{"compound": "reaction [Ba(H2O)9]²⁺ + HPO4²⁻ ⇌ [Ba(HPO4)(H2O)8] + H2O in aqueous solution", "system": "ligand, in any protonation state: phosphate", "method": "LC-ωPBE-D3(BJ)/SMD//B3LYP-D4 with no outer waters", "remark": "the same calculation in ωB97M-V/SMD missed its lab check; the method's mean absolute error on like measurements is 8.8 log units", "log10 of the stability constant at 25 °C": 6.2}